DFT results

* BeZnS2 (Pmn2_1), (010) face, film thickness 21.7 Å: HSE06 ionization potential (IP) 6.6 eV
* ScPbIO6 (P312), (11-20) face, film thickness 10.7 Å: r2SCAN ionization potential (IP) 7.4 eV
* V2AuS4 (Imm2), (110) surface, 12.3 Å film: r2SCAN+SOC ionization potential (IP) 4.9 eV
* fluorite-type uranium dinitride, (111) face, film thickness 18.1 Å: LDA+SOC ionization potential (IP) 5.7 eV
* KFeMo2O8 (P-3m1), (10-10) face, film thickness 9.8 Å: HSE12 ionization potential (IP) 6.7 eV
* Ba2MgB2S6 (C2/m), (100) face, film thickness 14.9 Å: r2SCAN ionization potential (IP) 4.4 eV
* ScOBr, Ti substituting for Sc in a sheet, 1 in 8: PBEsol ionization potential (IP) 4.5 eV
* MgPbSe2 (R3m), (11-20) face, film thickness 10.0 Å: PBEsol ionization potential (IP) 4.9 eV
* potassium metaniobate (R-3), (10-11) face, film thickness 9.1 Å: rev-vdW-DF2 ionization potential (IP) 6.0 eV
* NaSbS2, (001) film, about 11 Å thick, with Ag for the outermost Na: optB86b-vdW ionization potential (IP) 5.2 eV
* Ga3PAs2 (Cmc2_1), (110) face, film thickness 11.6 Å: PBEsol ionization potential (IP) 5.1 eV
* LaNb2O6 (C2/m), (010) surface, 8.1 Å film: PBEsol ionization potential (IP) 4.1 eV
* GeSbTe (Pnna), sheet, 1 layer: r2SCAN+D3(BJ) ionization potential (IP) 5.2 eV
* SrMg3SnN4 (Cm), (010) face, film thickness 3.4 Å: HSE06 ionization potential (IP) 4.0 eV
* HfZrSe3Te (C2/m), sheet, 3 layers: rVV10 (remark: doubtful: the cells may differ in a second way, such as a distortion that only some of them made, so their differences needn't come from the stated change) ionization potential (IP) 5.3 eV
* CrCdO6I (P312), (11-20) face, film thickness 10.2 Å: HSE06 (remark: not the ground state) ionization potential (IP) 7.1 eV
* ScBi3O6 (P21/c), (010) surface, 6.2 Å film: HSE12s ionization potential (IP) 6.2 eV
* MgCd2Te3 (Cmc21), (110) surface, 13.5 Å film: HSE06 ionization potential (IP) 6.0 eV
* Rb2Na3Br5 (C2/m), (010) face, film thickness 6.7 Å: HSE06 ionization potential (IP) 6.2 eV
* Mo3S2Se4, neutral sulfur vacancy (V_S) (site 1 of 2) in a sheet, 27-atom supercell: r2SCAN (remark: doubtful) ionization potential (IP) 5.2 eV
* PdGeS3, substitutional iron impurity at the palladium site (Fe_Pd) in a sheet, 1/4 substitution: r2SCAN (remark: doubtful) ionization potential (IP) 5.4 eV
* Sn2NiF6 (P-3), freestanding sheet, thickness 1 layer: rVV10 ionization potential (IP) 6.7 eV
* MoSTe (Pmmn), freestanding sheet, 2-layer-thick film: rVV10 ionization potential (IP) 5.1 eV
* InAlPSb (R3m), (11-20) face, film thickness 10.5 Å: PBEsol ionization potential (IP) 4.8 eV